Simulation summary

With r²SCAN, we obtain for Fe0.57Zr0.08B0.35 glass (remark: a learned potential made the glass) a density ρ of 6.91 g/cc.